Formula	Theory	Remark	Thermochemical threshold at 0 K [eV]
electron-impact dissociative attachment of HOI gas forming IO and H⁻	ωB97M-V//ωB97X-D3(BJ)	not checked against measurements	3.40